3C-SiC (F-43m), interstitial Cr, charge +1, 5 unpaired electrons, no free-carrier scattering, 1e20 defects/cm³
functional: HSE06 (partly with r²SCAN force constants) + T-matrix and Boltzmann transport
remark: the same calculation in r2SCAN missed its lab check on dopants that give free carriers; the defect's scattering is probably a little low; leaves out scattering by the defect's spin or reorientation
mean phonon-defect scattering rate τ⁻¹ at a frequency of 2 THz: 0.37 ns⁻¹
mean phonon-defect scattering rate τ⁻¹ at a frequency of 3 THz: 2.5 ns⁻¹
mean phonon-defect scattering rate τ⁻¹ at a frequency of 4 THz: 12 ns⁻¹
mean phonon-defect scattering rate τ⁻¹ at a frequency of 6 THz: 190 ns⁻¹
mean phonon-defect scattering rate τ⁻¹ at a frequency of 8 THz: 160 ns⁻¹
mean phonon-defect scattering rate τ⁻¹ at a frequency of 12 THz: 140 ns⁻¹